Simulation summary

At the r2SCAN ΔSCF on r2SCAN+rVV10 geometries level, a surface Zr atom (bonded to 6 O, and to F of the adsorbate; 0.8 Å below the adsorbate-free surface's top heavy atom; one of 2 alike) beside intact adsorbed ClF3 on bare monoclinic ZrO2(-111) (coverage 0.75 per nm²) (remark: its lab check passed, but had no case like this; at best metastable, as a reacted form is lower; less sure for a transition metal in a compound) shows a Zr 3d5/2 binding energy shift relative to the substrate peak of -0.04 eV, an initial-state Zr 3d5/2 chemical shift referenced to the substrate signal of -0.20 eV and a screening component of the substrate-referenced zirconium 3d5/2 binding-energy shift of 0.16 eV.